{"compound": "zinc-blende ZnS", "space_group": "F-43m", "system": "vacancy of Zn, charge -2, atom: S with 3 Zn at 2.26 Å, 2.2 Å from the defect", "method": "PBEsol ΔSCF on r²SCAN geometries", "remark": "such values missed their lab check, which had only other elements", "S 2p XPS chemical shift relative to the defect-free host [eV]": -1.51}